Computed values

## WZr3Se4Te4 in P3m1
SCAN+rVV10 results
density of states within about 0.4 eV of the Fermi level: 0.445 states/eV per atom

## cobalt nickel silicide (CoNi3Si8) in Pm-3m, no. 221, -0.75% uniaxial strain along [110]
SCAN results
density of states within about 0.4 eV of the Fermi level: 0.149 states/eV per atom

## Mg-Pd-Au-Al compound Mg2PdAuAl in C2/c, no. 15
r2SCAN results
density of states within about 0.4 eV of the Fermi level: 0.331 states/eV per atom
highest zone-centre vibration of the computed cell: 378.8 cm⁻¹

## Ti-Mn-In compound Ti2MnIn in Cmmm, no. 65
rSCAN results
density of states within about 0.4 eV of the Fermi level: 0.526 states/eV per atom

## Ba2MgInZn2Ga4 in C222, no. 21
OFR2 results
density of states within about 0.4 eV of the Fermi level: 0.382 states/eV per atom
energy of mixing from BaMgZnGa2 and BaInZnGa2 in the I-4m2 structure: -11.86 meV/atom

## La4SeO3 in Pm-3m, no. 221
r2SCAN results
density of states within about 0.4 eV of the Fermi level: 0.519 states/eV per atom
shear modulus (Hill average): 56.83 GPa
Young's modulus (Hill average): 144.3 GPa
highest zone-centre vibration of the computed cell: 310.6 cm⁻¹
energy of mixing from LaSe and LaO in the Fm-3m structure: 352.0 meV/atom
Poisson's ratio (Hill average): 0.270

## WTi2O6 in C2
MS-B86bl results
density of states within about 0.4 eV of the Fermi level: 0.377 states/eV per atom
spin polarisation near the Fermi level: 28.06 %
largest spin moment on one atom: 0.787 μB

## W-Zn-Cd-In compound W3Zn2CdIn6 in Fmmm, no. 69
r2SCAN results
density of states within about 0.4 eV of the Fermi level: 0.170 states/eV per atom